DFT results

r²SCAN ΔSCF on r²SCAN+rVV10 geometries gives a surface Zn atom (bonded to 3 O, and to F of the adsorbate; 0.1 Å above the adsorbate-free surface's top heavy atom; Zn-O 1.93 to 2.06 Å, Zn-adsorbate F 1.86 Å; one of 2 alike) beside reacted NF3 (split into FN (on O) and 2 × F (on Zn)) on bare wurtzite ZnO(10-10) surface (surface coverage 0.75 nm⁻²) (remark: its lab check passed, but had no case like this; its calibration, in a metal, may not carry over; other products may be lower) a core-level Zn 2p3/2 binding energy (from the vacuum level of the adsorbate-free surface, calibrated to one measured line) of 1026.31 eV.